[ωB97M-V//r2SCAN+rVV10 with a CCSD(T) cluster correction] β-Si3N4(0001) surface with 6.0 NH2 and 6.0 NH groups per nm², etch step (*N)2(*NH)Si(NH2) + HBr(g) → (*N)2(*NH)SiBr + NH3(g) (HBr replacing NH2), surface unit cell of 1.50 nm² (remark: not checked against measurements; a proton is already shared or passed in the adsorbed state): energy of adsorption before the reaction step (negative if bound) = -1.01 eV
[RPBE//r2SCAN+rVV10] CuCl bulk (F-43m), etch reaction CuCl(s) + 2 SMe2(g) → CuCl(SMe2)2(g) (remark: only r2SCAN+rVV10 has a lab check's verdict): overall reaction energy, normalised to the number of atoms removed = -0.43 eV
[r2SCAN+rVV10//rev-vdW-DF2] CH2CH2OH adsorbed on Mo(110) precovered with 1.1 PhMe per nm², 1.75 nm² surface supercell (remark: the same calculation in rev-vdW-DF2 missed its lab check on clean surfaces): formation energy relative to CH4(g), H2O(g) and H2(g) = 1.07 eV
[RPBE//rev-vdW-DF2] surface reaction Rh(CH2CHCHCH2)(ads) + O(ads) → Rh(CH2CHCHCH)(ads) + OH(ads) on Rh(100): activation energy E_a (reference: reactants adsorbed separately) = 1.27 eV
[r2SCAN on r2SCAN+rVV10 geometries] clean Pt(111) surface, surface Pt atom (bonded to H and 9 Pt, and to Si of the adsorbate; 0.1 Å above the adsorbate-free surface's top heavy atom; one of 3 alike) beside reacted Si2H6 (split into 2 × SiH (on Pt) and 4 × H (on Pt)), adsorbed at a surface density of 0.94 × 10¹⁴ per cm² (remark: other products may be lower): ground-state Bader charge of Pt = -0.45 e, net Bader charge of the core-ionized platinum atom, core-hole charge included = -0.30 e
[LAK on r2SCAN geometries] InGaZnO4 (amorphous, low density, 4.75 g/cm³), In atom (neighbours O at 2.07, 2.11, 2.11, 2.18 and 2.27 Å; nearest metal Zn at 3.28 Å; 3.51 Å from the defect) at an O vacancy holding one H (charge 0; as H on metal; the missing O was bonded to 1 In and 3 Zn; nearest metals Zn at 1.8 Å, Zn at 1.9 Å, In at 2.1 Å, Zn at 2.3 Å and Zn at 3.4 Å) (remark: a learned potential made the glass; this form is never the stable one in HSE06): integrated s spin density within the atom's PAW sphere = 0.001 electrons, p spin population ρ_p inside the atom's PAW sphere = 0.000 electrons, local d spin magnetization in the PAW sphere = 0.000 electrons
[rev-vdW-DF2] clean Ir(111) surface, band of the Ir-F stretch of F bonded to Ir (one mode per cell) at the reacting site before the step F* + SiF3* → SiF4 (earlier: SiF4 dissociates at its bond to F), 1.0 nm² supercell (remark: such values missed their lab check in r2SCAN+rVV10): harmonic vibrational wavenumber ν̃ = 520 cm-1
[DFT-LDA] perovskite BaTiO3 supercell of 8 formula units with 2 Ba replaced by Na and 1 O removed, min-energy config. found, stress = 0, SG Pm, axes a_pc ≤ b_pc ≤ c_pc (remark: the same calculation in r2SCAN+rVV10 missed its lab check; the cell is polar, so this may be a frozen ferroelectric's response): soft TO mode frequency for E ∥ a = 64 cm-1, b-axis soft-mode frequency = 92 cm-1, ω_soft (E ∥ c) = 255 cm-1, proportion of the ionic dielectric response along a arising from the soft phonon = 0.76, b-axis soft-mode contribution normalized to the b-axis ionic dielectric constant = 0.33, Δε_soft/ε_ion along c = 0.16